{"compound": "platinum dinitride", "space_group": "Pa-3", "system": "under biaxial strain of +1.6% in the (001) plane, other dimensions fixed", "method": "r2SCAN+D3(BJ)+SOC", "electron effective mass m* [m₀]": 0.39}
{"compound": "SnGa4S7", "space_group": "Pc", "system": "(001) biaxial strain, ε = -2%", "method": "r2SCAN", "longest Ga–neighbour distance in the first coordination sphere [angstrom]": 2.336, "relative change in the (001) interplanar spacing [%]": 0.827}
{"compound": "SrCoF6", "space_group": "R-3m", "method": "r2SCAN+rVV10", "formation enthalpy [eV/atom]": -2.81}
{"compound": "calcium dihydride", "space_group": "P42/mnm", "method": "PBEsol", "absorption edge at α = 10 μm⁻¹ [eV]": 3.629, "power reflection coefficient at 589 nm [%]": 12.39, "optical constant n at 589 nm": 2.086, "imaginary part of the refractive index at 589 nm": 0.000, "optical constant n at 193 nm": 1.711, "imaginary part of the refractive index at 193 nm": 0.980}